DFT results

When AlInSc2N4 [#12] is calculated with AM05 (remark: doubtful: it includes the strain energy of another functional's geometry), the formation energy is -1.13 eV per atom.
When Sn4WS2Se8 [P3m1] is calculated with rev-vdW-DF2, the formation energy is -0.31 eV per atom.
We ran MACE-MPA-0 (machine-learned potential) on CdSnO2 [#99] (remark: doubtful: it includes the strain energy of another functional's geometry) and found that its formation energy is -1.11 eV per atom.
We ran DFT-PBE on CSi9 [#119] and found that its formation energy is 0.17 eV per atom.